Formula  Space group  System  Theory  Remark  Highest phonon wavenumber at q = 0 (without LO–TO splitting) [cm^-1]
rhombohedral CaLa₂TiO₆  #146  on the lattice of CaLa2HfO6  DFT-r2SCAN  without LO-TO splitting  624